Simulation summary

ωB97M-V//r2SCAN+rVV10 predicts that OH adsorbed on α-cristobalite SiO2(101) with 4.9 single silanols per nm² (coverage 0.61 per nm², intact) (remark: the same calculation in r2SCAN+rVV10 missed its lab check) has a ΔE_ads (negative means binding) of -0.48 eV.

scalar-relativistic ωB97M-V gives an isolated neutral Mg–Kr atom pair (lowest-energy electronic solution found, head-on encounter, energy as ECM) (remark: not checked against measurements) a closest-approach distance at 1 eV of 2.459 angstrom, a closest-approach distance at 3 eV of 2.028 angstrom, a closest-approach distance at 10 eV of 1.638 angstrom, a closest-approach distance at 30 eV of 1.318 angstrom, a closest-approach distance at 100 eV of 0.966 angstrom and a closest-approach distance at 300 eV of 0.709 angstrom.